[r2SCAN+rVV10] PuCdCsSe3 (space group #63): sizes of spin moments (with spin-orbit coupling, Pu) = 4.69 μB, net spin moment (with spin-orbit coupling) = 4.86 μB per formula unit
[r2SCAN shifted to the HSE06 gap with spin–orbit coupling] HfH2Po (space group #160): calculated onset above band gap = 0.39 eV, onset of direct absorption at 10 per μm = 1.03 eV, direct absorption at 589 nm = 38 per μm, efficiency of an ideal solar cell 0.5 μm thick by direct absorption = 4.1 %
[r2SCAN+U+rVV10] RbYCoCl6 (space group C2): net magnetic moment = 0.3 μB/atom
[r2SCAN meta-GGA] SnZn2Au4Ca (space group #166): quadrupole coupling size (Zn) = 21.4 MHz, highest NQR line (Zn) = 6.43 MHz, field gradient Vzz (Sn) = 2.81 ×10²¹ V/m², field gradient's asymmetry (Sn) = 0.00